First-principles data

Au3NbS2Te2 [Cmm2] / PBEsol / density of electronic states g(E) within roughly 0.2 eV on either side of the Fermi level: 0.277 states/eV per atom
face-centered cubic gold, P = 16 GPa / LDA+SOC / density of electronic states g(E) within roughly 0.2 eV on either side of the Fermi level: 0.283 states/eV per atom / ⟨vF⟩: 13.29 10⁵ m/s